monoclinic PbCo(PO4)2 (space group C2/m, no. 12) by r²SCAN+U => atomic volume 12.3 Å3/atom
orthorhombic BaAuSn2 (space group Cmcm, no. 63) by r²SCAN => atomic volume 29.1 Å3/atom
V4Mn3Ru (space group Pmmm) by r²SCAN => atomic volume 13.4 Å3/atom
orthorhombic CsIn2CrF6 (space group Pnnm, no. 58) by r²SCAN+U => atomic volume 19.9 Å3/atom